First-principles data

PBEsol run on LiPbN (P42/mmc, no. 131) finished: bulk modulus = 66 GPa
PBE run on Pb2Nb2O7 (Fd-3m), -2.4% biaxial strain in the (001) plane finished: mean in-plane stress, positive in tension = -6.380 GPa
PBE run on Ga4ScAlN6 (Cm, no. 8), [001] axis strained uniaxially by -3.6% finished: theoretical smallest direct gap = 2.287 eV
PBE0 run on PbSc4Te7 (P-3m1) finished: theoretical smallest direct gap = 2.321 eV